Simulation summary

When the (10-1) surface of (NH4)2PaF7 (P21/c) (ending in F over F, from the bulk band edges) is calculated with r2SCAN+rVV10, the ionization potential (IP) is 9.3 eV.